Within PBE+D3(BJ), ordered In₀.₇₅Ga₀.₂₅Se₀.₇₅S₀.₂₅ (space group P3m1) (+1.2% equibiaxial strain in (0001)) is found to have a strain normal to the (0001) plane of -0.928 %.
As measured, CaI2 (P-3m1) has a refractive index of 1.8 (at 410 nm). CaI2 (space group Pnnm) was studied in DFT-PBEsol, where its mean electronic relative permittivity equals 3.988 and its long-wavelength refractive index (mean over directions) equals 1.997.